First-principles data

PBEsol on rescaled r2SCAN geometries run on Mo [Im-3m, No. 229], cleavage along a (100) plane doped with Ge at Mo sites, 2.52 Ge atoms/nm² (1 per 4 primitive surface cells), charge-neutral supercell, cleaved between atomic layers 1.58 Å apart (remark: the same calculation in r2SCAN missed its lab check; may be of another magnetic state) finished: change in relaxed cleavage energy per germanium atom (energy of segregation from the crystal to the cleaved surface, negative means embrittlement) = -1.95 eV, relative change in relaxed cleavage energy compared with the pristine crystal = -11.2 %